First-principles data

Calculations on Hf4Zr3N7 (C2/m) with r²SCAN yield a unit-cell parameter a of 5.569 Å, a cell parameter along the b axis of 3.215 Å and a c of 18.55 Å.

Calculations on the In_Al defect in Al₄Cu₃Ru (P4/mmm) (1 out of 16) with r2SCAN+D3(BJ)-ATM yield an energy of substitution of 1.25 eV.

Calculations on the O_F defect (site 4 of 5) in F₁₁NaVZr₂ (C2/m) (1 out of 22) with r²SCAN yield a total spin moment ms of the cell of 5 μ_B and a largest local magnetic moment (spin contribution) of 2.093 μ_B.

With GAM, we obtain for As₂Cs₄Ni (R3̄m) a calculated width of the largest electronic gap close to EF of 0.373 eV and a calculated HOMO-LUMO gap of 0.373 eV.